Calculated properties

* AuKRbP (#40): r2SCAN (remark: doubtful) static k value 12.2